{"compound": "SiH* on Si-terminated TiSi(210) (cell axes b < c < a)", "method": "optB88-vdW//rev-vdW-DF2", "remark": "the same calculation in rev-vdW-DF2 missed its lab check", "formation energy (against SiH4(g) and H2(g)) [eV]": -0.06}
{"compound": "substitutional F at the O site in a-InGaZnO with In:Ga:Zn = 2:3:1", "system": "mean over sites, Fermi level at the conduction band minimum, against ½F2 and ½O2", "method": "HISS", "remark": "a learned potential made the glass; not checked against measurements", "formation energy (charge +1) [eV]": -0.28}
{"compound": "CHOH adsorbed on Ir(111) precovered with 11.6 F per nm²", "system": "1.03 nm² cell", "method": "r²SCAN+rVV10//rev-vdW-DF2", "remark": "the same calculation in rev-vdW-DF2 missed its lab check on clean surfaces", "formation energy (against CH4(g), H2O(g) and H2(g)) [eV]": -0.04, "change in adsorption energy from the clean surface (positive if weaker) [eV]": -1.00}
{"compound": "self-trapped holes (a peroxide at charge +2) in amorphous In-Zn oxide (In:Zn = 1:3)", "system": "on atoms within a few Å of an O site at the top of the valence band, originally bonded to Zn at 1.90 Å, Zn at 1.92 Å, Zn at 2.01 Å, Zn at 2.06 Å, Fermi level at the conduction band minimum, against the perfect film", "method": "hybrid DFT (HSE06)", "remark": "a learned potential made the glass; not checked against measurements, and a related check on crystals missed; one site in one model", "formation energy (charge +2) [eV]": 3.07}
{"compound": "OH adsorbed on (110)-oriented molybdenum after prior adsorption of 2.3 C₅H₅ groups per nm²", "system": "1.75 nm² cell", "method": "optB88-vdW//rev-vdW-DF2", "remark": "the same calculation in rev-vdW-DF2 missed its lab check on clean surfaces", "formation energy (against H2O(g) and H2(g)) [eV]": -1.36}
{"compound": "F on O's site in amorphous In-Ga-Zn oxide (In:Ga:Zn = 1:3:6)", "system": "at an O site originally bonded to Ga at 1.82 Å, Zn at 1.87 Å, Zn at 1.94 Å, Fermi level at the conduction band minimum, against ½F2 and ½O2", "method": "DFT (r2SCAN)", "remark": "a learned potential made the glass; not checked against measurements; one site in one model; in a larger cell the conduction band may take its electrons", "formation energy (charge -1) [eV]": 0.91}
{"compound": "oxygen vacancy near the interface of silicon (001) with HfO2", "system": "1.0 Å into the amorphous HfO2 from interface 2, the lower (001) face of Si against HfO2, at a site bonded to 1 Hf + 1 Si, Fermi level at the VBM of Si, against O2 molecules", "method": "HISS", "remark": "one site in one model; a lower structure may be missing; not checked against measurements", "formation energy (charge +2) [eV]": 5.13}
{"compound": "Mo(NH3)(CO)6 adsorbed on the Mo/N-terminated (001) surface of β-Mo2N", "method": "RPBE//rev-vdW-DF2", "remark": "the same calculation in rev-vdW-DF2 missed its lab check", "formation energy (against Mo(s), CH4(g), H2O(g), NH3(g) and H2(g)) [eV]": 12.10}
{"compound": "Cl-doped amorphous In-Zn-O (one Cl_O, In:Zn = 5:1)", "system": "at an O site originally bonded to In at 2.04 Å, In at 2.11 Å, In at 2.15 Å, Fermi level at the conduction band minimum, against ½Cl2 and ½O2", "method": "DFT (r2SCAN)", "remark": "a learned potential made the glass; not checked against measurements; one site in one model", "formation energy (charge +1) [eV]": 0.72}
{"compound": "Hf(HCl)(NH)Cl2 adsorbed on Hf/N-terminated HfN(100)", "method": "optB88-vdW//rev-vdW-DF2", "remark": "the same calculation in rev-vdW-DF2 missed its lab check", "formation energy (against Hf(s), HCl(g), NH3(g) and H2(g)) [eV]": -6.71}
{"compound": "CH2CHCC_ads on ruthenium (10-15)", "method": "r²SCAN+rVV10//rev-vdW-DF2", "remark": "the same calculation in rev-vdW-DF2 missed its lab check", "formation energy (against CH4(g) and H2(g)) [eV]": 3.22}
{"compound": "a-In-Ga-Zn-O (In:Ga:Zn = 2:2:1) containing an F_i defect", "system": "at a site where it rests at charge -1 as a fluoride ion, with F bonded to Zn at 2.01 Å, In at 2.24 Å, In at 2.27 Å, Fermi level at the conduction band minimum, against ½F2", "method": "DFT (r2SCAN)", "remark": "a learned potential made the glass; not checked against measurements; one site in one model", "formation energy (charge -1) [eV]": -3.75}
{"compound": "substitutional N at the O site in a-InGaZnO with In:Ga:Zn = 4:1:1", "system": "at an O site originally bonded to In at 2.12 Å, In at 2.15 Å, In at 2.17 Å, In at 2.20 Å, Fermi level at the conduction band minimum, against ½N2 and ½O2", "method": "HISS", "remark": "a learned potential made the glass; not checked against measurements, and a related check on crystals missed; a single hole may be bound too weakly; one site in one model", "formation energy (charge 0) [eV]": 5.38}
{"compound": "one added water molecule (whole or as two hydroxyls) in amorphous Ga-Zn oxide (Ga:Zn = 1:5)", "system": "at a site beside a void where it rests at charge 0 as two hydroxyls, with O bonded to Zn at 1.94 Å, Zn at 2.01 Å, Zn at 2.36 Å, and O bonded to Zn at 2.12 Å, Zn at 2.13 Å, Zn at 2.14 Å, Fermi level at the conduction band minimum, against water vapour", "method": "DD-PBE0", "remark": "a learned potential made the glass; not checked against measurements, and a related check on crystals missed; without dispersion; one site in one model", "formation energy (charge 0) [eV]": -1.59}
{"compound": "adsorbed Co(PF3)2 on Al/Co-terminated CoAl(110)", "method": "RPBE//rev-vdW-DF2", "remark": "the same calculation in rev-vdW-DF2 missed its lab check", "formation energy (against Co(s), HF(g), PH3(g) and H2(g)) [eV]": -2.83}
{"compound": "SiI on Si-terminated tetragonal MoSi2(112) with 7.3 preadsorbed Si atoms/nm²", "system": "1.24 nm² cell", "method": "r²SCAN+rVV10//rev-vdW-DF2", "remark": "the same calculation in rev-vdW-DF2 missed its lab check on clean surfaces; the surface itself rearranges; the layer rearranges into a lower form than its reference; an adsorbed state may be short-lived; the search may have missed a lower arrangement of the layer", "formation energy (against SiH4(g), HI(g) and H2(g)) [eV]": -0.81, "change in adsorption energy from the clean surface (positive if weaker) [eV]": 0.43}
{"compound": "interstitial N2 molecule in InGaZnO4 (amorphous, 3 K/ps cooling)", "system": "at a site beside a void where it rests at charge 0 as an N2 molecule, with N bonded to no metal, and N bonded to no metal, Fermi level at the conduction band minimum, against N2 gas", "method": "DD-PBE0", "remark": "a learned potential made the glass; not checked against measurements; without dispersion; one site in one model", "formation energy (charge 0) [eV]": 1.51}
{"compound": "SiH2Cl_ads on tungsten (110)", "method": "rev-vdW-DF2", "remark": "this method missed its lab check; some starts fell apart, so it may be short-lived", "formation energy (against SiH4(g), HCl(g) and H2(g)) [eV]": -3.15}
{"compound": "CH3N(CH3)CH2CHN(CH3)CH3_ads on nickel (111)", "method": "optB88-vdW//rev-vdW-DF2", "remark": "the same calculation in rev-vdW-DF2 missed its lab check", "formation energy (against CH4(g), NH3(g) and H2(g)) [eV]": 4.31}
{"compound": "CH3NH* on Si-terminated TaSi2(10-12)", "method": "RPBE//rev-vdW-DF2", "remark": "the same calculation in rev-vdW-DF2 missed its lab check", "formation energy (against CH4(g), NH3(g) and H2(g)) [eV]": 0.42}
{"compound": "interstitial O in amorphous In-Ga-Zn oxide (In:Ga:Zn = 2:1:1)", "system": "at a site where it rests at charge 0 as a peroxide ion, with O bonded to Ga at 1.87 Å, In at 2.22 Å, and O bonded to Zn at 2.12 Å, In at 2.13 Å, In at 2.50 Å, Fermi level at the conduction band minimum, against ½O2", "method": "HISS", "remark": "a learned potential made the glass; not checked against measurements, and a related check on crystals missed; one site in one model; includes a lasting rearrangement of the glass", "formation energy (charge -2) [eV]": -1.69}
{"compound": "CH3C(C)CH2 adsorbed on Rh(111)", "method": "rev-vdW-DF2", "remark": "this method missed its lab check", "formation energy (against CH4(g) and H2(g)) [eV]": 2.93}
{"compound": "CCC* on Si-terminated CoSi2(111)", "method": "RPBE//rev-vdW-DF2", "remark": "the same calculation in rev-vdW-DF2 missed its lab check; the surface itself rearranges", "formation energy (against CH4(g) and H2(g)) [eV]": 7.24}
{"compound": "F-doped amorphous Ga-Zn-O (one F_O, Ga:Zn = 5:1)", "system": "at an O site originally bonded to Ga at 1.81 Å, Ga at 1.87 Å, Ga at 1.96 Å, Fermi level at the conduction band minimum, against ½F2 and ½O2", "method": "hybrid DFT (HSE06)", "remark": "a learned potential made the glass; not checked against measurements; one site in one model; includes a lasting rearrangement of the glass", "formation energy (charge -1) [eV]": 0.01}